DFT results

| formula | case | theory | remark | result |
|---|---|---|---|---|
| hafnon (HfSiO4) | Co_Hf defect, charge -1, spin 2, about C2v symmetry, nucleus: Co with 6 O at 2.03 to 2.12 Å, part of the defect and with the most spin | r²SCAN on HSE06 geometries | not checked against measurements | CQ(⁵⁹Co) 186 MHz |
| zinc-blende SiGe | Co_Si defect, an ordered alloy, charge -1, spin 1, about Cs symmetry, nucleus: Co with 4 Ge at 2.36 to 2.41 Å, part of the defect and with the most spin | HSE06 hybrid DFT | not checked against measurements | CQ(⁵⁹Co) 51.3 MHz; quadrupolar asymmetry parameter ηQ 0.09 |